ReWNb$_{2}$Se$_{8}$ in Pmm2 was studied in DFT (r2SCAN), where its density of electronic states g(E) within roughly 0.4 eV on either side of the Fermi level equals 0.367 states/eV per atom, its spin polarisation near the Fermi level equals -19.11 % and its largest atomic spin magnetic moment equals 0.458 μB.